thermal TiI4–SiH2I2 ALD cycle for TiSi2 on the Si/Ti-terminated (131) face of C54-TiSi2 (a < b < c), doses: 10 Pa for 2 s then 100 Pa for 10 s, with 5 s purges; a mean-field microkinetic model on rev-vdW-DF2 (worse than guessing on published processes) (remark: this model missed its lab check; some by-products' volatility is assumed; saturation is unsure, as dense layers rebuild the surface; no growth of TiSi2; that may be false, as this functional puts deposition too far uphill); net Si loading per cycle at T = 100 °C: 0.00 atoms/nm²; net Ti loading per cycle at T = 100 °C: 0.00 atoms/nm²; net Si loading per cycle at T = 200 °C: 0.00 atoms/nm²; net Ti loading per cycle at T = 200 °C: 0.00 atoms/nm²; net Si loading per cycle at T = 300 °C: 0.041 atoms/nm²; net Ti loading per cycle at T = 300 °C: 0.021 atoms/nm²